Q: What does DFT (r2SCAN) give for ScZrVOs3 (P4mm, No. 99)?
A: The magnetic moment per atom is 0.00 μ_B/atom.

Q: What does r²SCAN+rVV10 give for Tl2Cd5Te3F6 (I-4m2, No. 119)?
A: The magnetic moment per atom is 0.00 μ_B/atom.

Task: estimate the DFT (r2SCAN) result for DyCo2Si2 (I4/mmm, No. 139) (remark: 4f moments left out).
Answer: magnetic moment per atom 0.00 μ_B/atom

Q: What does DFT (r2SCAN) give for Ti4Be2O (Fd-3m, No. 227)?
A: The magnetic moment per atom is 0.00 μ_B/atom.